Mo (molybdenum) (space group Im-3m, cubic), periodically ordered alloy containing 1 P_Mo per 16 Mo lattice sites, charge-neutral Mo15P cell with Pm-3m symmetry, uniaxial tensile loading along [100], all other stress components relaxed to zero by r²SCAN → Cauchy stress at 1% tensile strain 3.20 GPa, Cauchy stress at 2.5% tensile strain 7.61 GPa, Cauchy stress at 5% tensile strain 13.9 GPa, Cauchy stress at 7.5% tensile strain 19.1 GPa, Cauchy stress at 10% tensile strain 23.1 GPa, Cauchy stress at 12.5% tensile strain 24.9 GPa
Cu (copper) (space group Fm-3m, cubic), periodically ordered alloy containing 1 Sb_Cu per 16 Cu lattice sites, charge-neutral Cu15Sb supercell (Im-3m) under uniaxial tensile stress along [110] by RPBE → Cauchy stress at 1% tensile strain 0.97 GPa, Cauchy stress at 2.5% tensile strain 2.04 GPa, Cauchy stress at 5% tensile strain 3.13 GPa, Cauchy stress at 5.6% tensile strain 3.26 GPa, Cauchy stress at 6.2% tensile strain 3.36 GPa, Cauchy stress at 7.5% tensile strain 3.44 GPa
Cu3Sn (space group Pmmn), D0a structure, axes b < c < a, in tension along [001], other stresses relaxed by r²SCAN → Cauchy stress at 1% tensile strain 0.79 GPa, Cauchy stress at 2.5% tensile strain 1.88 GPa, Cauchy stress at 5% tensile strain 3.52 GPa, Cauchy stress at 7.5% tensile strain 4.96 GPa, Cauchy stress at 10% tensile strain 5.88 GPa, Cauchy stress at 12.5% tensile strain 6.38 GPa
ZrN (space group Fm-3m), in tension along [211], other stresses relaxed by GGA-PBEsol → Cauchy stress at 15% tensile strain 36.8 GPa, Cauchy stress at 17.5% tensile strain 37.0 GPa, Cauchy stress at 20% tensile strain 35.7 GPa
InP (space group F-43m), ordered alloy with Y on 1 of 8 In sites, neutral In7YP8 cell of symmetry F-43m, in tension along [111], other stresses relaxed by GGA-PBEsol → Cauchy stress at 15% tensile strain 10.6 GPa, Cauchy stress at 16% tensile strain 10.7 GPa, Cauchy stress at 17.5% tensile strain 10.5 GPa, Cauchy stress at 20% tensile strain 7.70 GPa
P (space group Cmce), black-phosphorus-type structure, axes a < c < b, in tension along [001], other stresses relaxed by r²SCAN+rVV10 → Cauchy stress at 15% tensile strain 6.15 GPa, Cauchy stress at 17.5% tensile strain 6.93 GPa, Cauchy stress at 20% tensile strain 7.50 GPa, Cauchy stress at 22.5% tensile strain 8.05 GPa, Cauchy stress at 25% tensile strain 8.29 GPa, Cauchy stress at 27.5% tensile strain 8.47 GPa
HfSi2 (hafnium disilicide) (space group Cmcm, orthorhombic), C49 structure with c < a < b, stretched along [100], all other stresses fully relaxed by RPBE → Cauchy stress at 1% tensile strain 1.75 GPa, Cauchy stress at 2.5% tensile strain 4.28 GPa, Cauchy stress at 5% tensile strain 8.19 GPa, Cauchy stress at 7.5% tensile strain 11.5 GPa, Cauchy stress at 10% tensile strain 14.3 GPa
Ru (space group P63/mmc), ordered alloy with Hf on 1 of 16 Ru sites, neutral Ru15Hf cell of symmetry P-6m2, in tension along [0001], other stresses relaxed by RPBE → Cauchy stress at 15% tensile strain 30.3 GPa, Cauchy stress at 17.5% tensile strain 29.3 GPa
Ti2AlC (space group P63/mmc, hexagonal), MAX-phase structure under uniaxial tensile stress along [2-1-10], lateral and shear stresses relaxed to zero by r²SCAN → Cauchy stress at 1% tensile strain 2.94 GPa, Cauchy stress at 2.5% tensile strain 7.06 GPa, Cauchy stress at 5% tensile strain 13.2 GPa, Cauchy stress at 7.5% tensile strain 18.5 GPa, Cauchy stress at 10% tensile strain 23.0 GPa, Cauchy stress at 12.5% tensile strain 26.7 GPa
Al3Sc (scandium trialuminide) (space group Pm-3m, cubic), L1_2, 4 GPa constant pressure, tensile load along [100], other stress components relaxed, stress and strain referenced to the state under pressure by RPBE → Cauchy stress at 1% tensile strain 1.85 GPa, Cauchy stress at 2.5% tensile strain 4.48 GPa, Cauchy stress at 5% tensile strain 8.31 GPa, Cauchy stress at 7.5% tensile strain 11.5 GPa, Cauchy stress at 10% tensile strain 13.6 GPa, Cauchy stress at 12.5% tensile strain 14.7 GPa
ZrO2 (space group P21/c), baddeleyite structure, axes a < b < c, β = 99°, in tension along [010], other stresses relaxed by r²SCAN → Cauchy stress at 1% tensile strain 2.43 GPa, Cauchy stress at 2.5% tensile strain 6.42 GPa, Cauchy stress at 5% tensile strain 13.3 GPa, Cauchy stress at 7.5% tensile strain 19.7 GPa, Cauchy stress at 8.8% tensile strain 22.3 GPa, Cauchy stress at 10% tensile strain 24.4 GPa
Ag (space group Fm-3m), in tension along [100], other stresses relaxed by GGA-PBEsol (remark: past the first instability in r2SCAN) → Cauchy stress at 42.5% tensile strain 15.8 GPa